Calculated properties

compound  symmetry  system  functional  remark  result
CdMgO2  Cm, #8  Fe_{Mg}, site 2a at 0.26 0 0.76  r2SCAN with HSE06 band edges  further charges may be stable; Its formation energy is below zero at every Fermi level, so either the crystal takes up this defect in bulk, or a competing phase that would limit it isn't listed  transition level above valence band (+2/+1) 0.11 eV
monoclinic ZrO2  -  (Ga_{Zr} + Ti_{Zr}) complex  HSE06  the host may rearrange around Ga_Zr–Ti_Zr(+1); the host may rearrange around Ga_Zr–Ti_Zr(+2); a level of Ga_Zr–Ti_Zr may be missing  transition level above valence band (+2/+1) 0.33 eV
coesite (SiO2)  C2/c  interstitial Cu  r2SCAN with HSE06 band edges  further charges may be stable  transition level above valence band (+1/-1) 5.90 eV; transition level below conduction band (+1/-1) 1.81 eV
TaBiO4  Pnna, #52  v_{Ta}  r2SCAN with HSE06 band edges  -  transition level above valence band (+3/+2) 1.27 eV; transition level below conduction band (+3/+2) 3.18 eV
AsP5  Cm, #8  S_{P}, site 2a at 0.26 0 0.14  HSE06  -  transition level above valence band (+1/0) 0.07 eV; transition level below conduction band (+1/0) 0.70 eV; transition level above valence band (0/-1) 0.51 eV; transition level below conduction band (0/-1) 0.26 eV
quartz-type GeO2  -  (F_{O} + H_{i}) complex  HSE06  -  transition level above valence band (+2/0) 3.46 eV; transition level below conduction band (+2/0) 2.09 eV
In2AsP  I-42d, #122  As_{In}  HSE06  -  transition level above valence band (+2/+1) 0.45 eV; transition level below conduction band (+2/+1) 0.45 eV; transition level above valence band (+1/0) 0.75 eV; transition level below conduction band (+1/0) 0.16 eV
Pb3ZrTi2O9  Pmm2  Ti vacancy  r2SCAN with HSE06 band edges  -  transition level above valence band (0/-4) 0.61 eV; transition level below conduction band (0/-4) 2.77 eV